Calculated properties

| Crystal | Case | Theory | Nb-O distance (bond to the leaving group) [Å] | Nb-Cl distance (new bond) [Å] | Angle between the new bond and the bond to the leaving group [degrees] |
|---|---|---|---|---|---|
| intermediate (IM) on the aqueous-phase pathway for Nb–O bond breaking by HCl in the NbO(OH)2-ONbO(OH)2 cluster model of Nb2O5 | 3 further explicit waters, etchant at 1 mol/L, its parts already together, a path on which the metal first binds the new group; at this point: with the bond whole and a new group other than water on the metal | B3LYP-D4/C-PCM | 1.864 | 2.463 | 96 |